DFT results

With MACE-MPA-0 (machine-learned potential), we obtain for Ti2Rh2GaAl (P-6m2) a ΔEf of -0.7 eV per atom.
Calculations on CuPd4Se (C2/m) with WC (remark: doubtful: it includes the strain energy of another functional's geometry) yield a ΔEf of -0.1 eV per atom.
With DFT (LDA), we obtain for FeCu2Co2Pt4 (Cm) (remark: doubtful: it includes the strain energy of another functional's geometry) a ΔEf of 0.0 eV per atom.
With DFT-PBEsol, we obtain for Hf3Al5 (Pmmm) a ΔEf of -0.4 eV per atom.